DFT results

[HISS] C on O's site with added H near the interface of amorphous SiO2 on β-Ga2O3(-201), 3.2 Å into the β-Ga2O3 from interface 1 (remark: one site in one model; a metastable level in HSE06; the passivant doesn't stay bonded at the defect; includes a wider rearrangement of the stack; an unsure charge correction; its depth differs with its charge; the same calculation in HSE06 missed its lab check): charge transition level (CTL) +7/+5 with the β-Ga2O3 VBM set to zero = 3.99 eV, charge transition level (CTL) +5/+4 with the β-Ga2O3 VBM set to zero = 5.15 eV
[HSE06] O vacancy near the amorphous Al2O3/β-Ga2O3(-201) interface, 0.7 Å into the amorphous Al2O3 from interface 2 (remark: one site in one model; a lower structure may be missing; this method missed its lab check): charge transition level (CTL) +2/0 with the β-Ga2O3 VBM set to zero = 3.77 eV